Calculated properties

Compound & System & Method & Remark & Average nearest-neighbour bond length in cation plane 1 starting from the higher-vacuum-level face [Å] & Average nearest-neighbour bond length in cation plane 2 starting from the higher-vacuum-level face [Å] & Average nearest-neighbour bond length in cation plane 3 starting from the higher-vacuum-level face [Å] & Average nearest-neighbour bond length in cation plane 4 starting from the higher-vacuum-level face [Å] & Average nearest-neighbour bond length in cation plane 5 starting from the higher-vacuum-level face [Å] & Average nearest-neighbour bond length in cation plane 6 starting from the higher-vacuum-level face [Å] \\
\hline
freestanding ZrO$_2$ membrane with (110) faces and 8 cation layers, derived from the cubic Fm-3m polymorph & with 3 H2O taken up on each face per 36 Å² cell & r2SCAN+rVV10 & not checked against measurements; the film left that phase as it relaxed, and what it became depends on the search; some molecules are loosely bound and turn easily; sensitive to the arrangement of H & 2.104 & 2.126 & 2.137 & 2.136 & 2.138 & 2.140 \\
slab model of the tetragonal Hf$_{0.5}$Zr$_{0.5}$O$_2$ (110) surface (P42/nmc, free-standing, 6 cation layers) & indexed on a 3.6 × 3.6 × 5.2 Å cell, Hf and Zr in alternate planes, with 1 × (O replaced by 2 Cl) on each face per 26 Å² cell & r2SCAN+rVV10 & not checked against measurements; the film left that phase as it relaxed, and what it became depends on the search & 2.162 & 2.125 & 2.127 & 2.127 & 2.122 & 2.165 \\